Calculated properties

At the r2SCAN meta-GGA level, YHf4N6 (Cmcm, No. 63) shows an interband ε2 (0.5 eV) of 7.4, an interband ε2 (0.75 eV) of 13, an interband ε2 (1 eV) of 12, an interband ε2 (1.25 eV) of 5.8, an interband ε2 (1.5 eV) of 3.6 and an interband ε2 (2 eV) of 0.76.
At the r2SCAN meta-GGA level, Y3Zn4Sn4 (Immm) shows a wavelength (dip in reflectance) of 500 nm and a reflectance (dip in reflectance) of 50 %.
According to r2SCAN meta-GGA, La2(HPO3)3·H2O (C2/c, No. 15) has an electrons per atom (filled shells, La 5d) of 1.0, a band centre from the valence band top (filled shells, La 5d) of -3.08 eV, an electrons per atom (filled shells, La 4f) of 0.2, a band centre from the valence band top (filled shells, La 4f) of -2.02 eV, an electrons per atom (filled shells, H 1s) of 0.8 and a band centre from the valence band top (filled shells, H 1s) of -4.30 eV.
According to r2SCAN meta-GGA, AcRh2Si (Cmcm, No. 63) has a plasma frequency of 3.23 eV, a rms Fermi velocity of 4.30 ×10⁵ m/s, a resistivity times mean free path of 21.2 ×10⁻¹⁶ Ω m², a lowest plasma frequency of 2.48 eV, a highest plasma frequency of 3.73 eV and a resistivity times mean free path along best axis of 16.6 ×10⁻¹⁶ Ω m².